HSEsol predicts that CsKLiSb (P-3m1) has a theoretical smallest valence-to-conduction band separation at the same k-point of 1.14 eV, a theoretical E$_{g}$ (with SOC) of 0.96 eV, a crystallographic density D$_{x}$ of 3.32 g/cc and an energy relative to the most stable decomposition products of 57 meV per atom.

DFT-r2SCAN gives tetragonal Ga2 N3 Si1 (No. 119) a net magnetization of 0.00 Bohr magnetons per atom.

DFT-r2SCAN gives cubic Fe3 Ir1 O6 (No. 206) a site magnetic moment (max.) of 3.78 μB, a μ_0M_s of 0.00 T and a FM stabilisation energy against the most favourable competing order of -161 meV per magnetic atom.

r2SCAN+rVV10 predicts that monoclinic O6 Te1 Ti2 (No. 4) has a volume of 12.1 Å³/atom.

DFT-r2SCAN gives orthorhombic Li3 O1 (No. 59) a net magnetization of 0.00 Bohr magnetons per atom.

r2SCAN+rVV10 gives MgTaSbO6 (P-31m) a net magnetization of 0.00 Bohr magnetons per atom.

DFT-r2SCAN predicts that CaFeIrSi2 (I-4m2) has a formation energy of -0.68 eV/atom.

r2SCAN+rVV10 gives orthorhombic Ge1 O1 (No. 29) a net magnetization of 0.00 Bohr magnetons per atom.